DFT results

crystal  space group  system  functional  remark  result
BaAgVS4  P21/m  holes  HSE06 with spin–orbit coupling  -  Seebeck coefficient at 300 K (doping 1e+18 per cm³) 590 μV/K; Seebeck coefficient at 300 K (doping 1e+19 per cm³) 393 μV/K; Seebeck coefficient at 300 K (doping 1e+20 per cm³) 207 μV/K; Seebeck coefficient at 300 K (doping 1e+21 per cm³) 71 μV/K
tetragonal BaNb₄O₆  P4/mmm, #123  -  r²SCAN  -  resistivity at 300 K 26.0 μΩ cm
triclinic TlC₃H₂S  P1̄, #2  -  r²SCAN  without LO-TO splitting  highest zone-center phonon frequency 3174 cm⁻¹
tetragonal TmAgTe₂  -  -  HSE  -  undoped conductivity over relaxation time (a, 900 K) 0.00078 ×10¹⁸ per Ω m s; undoped conductivity over relaxation time (c, 900 K) 0.0015 ×10¹⁸ per Ω m s
RuGa2  Fddd  at 600 K  r²SCAN  -  lattice thermal conductivity (a) 3.1 W/(m K); lattice thermal conductivity (b) 2.9 W/(m K); lattice thermal conductivity (c) 5.2 W/(m K)
orthorhombic TiP₂S₆  Fdd2, #43  temp. 300 K  r²SCAN  -  lattice thermal conductivity within one 100 nm grain (a) 1.0 W/(m K); lattice thermal conductivity within one 100 nm grain (b) 2.2 W/(m K); lattice thermal conductivity within one 100 nm grain (c) 2.3 W/(m K)
Ba2Mn2As2O  C2/m  at 300 K  r²SCAN  -  lattice thermal conductivity (a) 4.2 W/(m K); lattice thermal conductivity (b) 3.7 W/(m K); lattice thermal conductivity (c) 3.0 W/(m K)
orthorhombic Cr₂SnTeO₈  Cmmm, #65  temp. 300 K  r2SCAN+U  -  lattice thermal conductivity 35 W/(m K); isotopically pure lattice thermal conductivity 37 W/(m K); lattice thermal conductivity in 100 nm grains 18 W/(m K); lattice thermal diffusivity 13 mm²/s; isochoric heat capacity 2.72 MJ/(m³ K); heat capacity weighted anharmonic linewidth percent of frequency 0.64
tetragonal YBi₂O₄Cl  P4/mmm, #123  -  r²SCAN  without LO-TO splitting  highest zone-center phonon frequency 549 cm⁻¹
Te2Se  P63mc  at 300 K  r2SCAN+rVV10  -  median free path (heat carriers) 17 nm; median speed (heat carriers) 1.5 km/s; median lifetime (heat carriers) 10 ps
cubic BaNbO₃  -  -  r²SCAN  without LO-TO splitting  highest zone-center phonon frequency 523 cm⁻¹
orthorhombic Cu₂O  Imma, #74  hole transport  r2SCAN with spin–orbit coupling  The undoped crystal's own electrons and holes change the coefficient by 10 μV/K or more up to 10²⁰ per cm³ at 300 K, up to 10²¹ at 600 K and up to 10²¹ at 900 K, and the second set's often at heavier doping and lower temperature too. Those values, of which some even have their sign reversed, hang on the overlap, and on giving electrons and holes the same relaxation time. r2SCAN can close a real gap. HSE06 gives these bands a gap of 0.80 eV  Seebeck coefficient at 300 K (doping 1e+18 per cm³) -58 μV/K; Seebeck coefficient at 300 K (doping 1e+19 per cm³) -40 μV/K; Seebeck coefficient at 300 K (doping 1e+20 per cm³) 139 μV/K; Seebeck coefficient at 300 K (doping 1e+21 per cm³) 125 μV/K
orthorhombic Ag₂SiTe₃  Cmc2₁, #36  conduction electrons  r2SCAN with spin–orbit coupling  The undoped crystal's own electrons and holes change the coefficient by 10 μV/K or more up to 10¹⁹ per cm³ at 900 K, and the second set's often at heavier doping and lower temperature too. Those values hang on the gap, and on giving electrons and holes the same relaxation time. r2SCAN usually makes a gap too narrow. HSE06 gives these bands a gap of 1.12 eV  Seebeck coefficient at 300 K (doping 1e+18 per cm³) -395 μV/K; Seebeck coefficient at 300 K (doping 1e+19 per cm³) -245 μV/K; Seebeck coefficient at 300 K (doping 1e+20 per cm³) -145 μV/K; Seebeck coefficient at 300 K (doping 1e+21 per cm³) -47 μV/K
parkerite-type Rh₃Bi₂S₂  -  conduction electrons  r2SCAN with spin–orbit coupling  The undoped crystal's own electrons and holes change the coefficient by 10 μV/K or more up to 10²¹ per cm³ at 300 K, up to 10²¹ at 600 K and up to 10²¹ at 900 K, and the second set's often at heavier doping and lower temperature too. Those values, of which some even have their sign reversed, hang on the overlap, and on giving electrons and holes the same relaxation time. r2SCAN can close a real gap  Seebeck coefficient at 900 K (doping 1e+18 per cm³) 1 μV/K; Seebeck coefficient at 900 K (doping 1e+19 per cm³) 1 μV/K; Seebeck coefficient at 900 K (doping 1e+20 per cm³) 1 μV/K; Seebeck coefficient at 900 K (doping 1e+21 per cm³) 3 μV/K
rhombohedral ThHTeI  R3m, #160  temp. 600 K  r2SCAN+rVV10  -  frequency below which heat is carried (50%) 35 cm-1; frequency below which heat is carried (90%) 83 cm-1
orthorhombic CsLi₂Cl₃  Pbcn, #60  -  r2SCAN+rVV10  -  rms displacement at 298 K (Cs, a) 0.179 Å; rms displacement at 298 K (Cs, b) 0.183 Å; rms displacement at 298 K (Cs, c) 0.162 Å; rms displacement at 298 K (Li, a) 0.150 Å; rms displacement at 298 K (Li, b) 0.168 Å; rms displacement at 298 K (Li, c) 0.161 Å